According to r²SCAN+rVV10 with HSE06 band edges, α-Li₂O(111) grown on rhombohedral aluminum carbide (0001) has a valence-band offset (Li₂O minus Al₄C₃) of -3.82 eV and a conduction-band offset (Li₂O minus Al₄C₃) of 0.704 eV.

At the r²SCAN+rVV10 with HSE06 band edges level, tetragonal germanium dioxide (110) grown on orthorhombic yttrium borate (100) shows a valence-band offset (GeO₂ minus YBO₃) of 0.627 eV and a conduction-band offset (GeO₂ minus YBO₃) of -2.74 eV.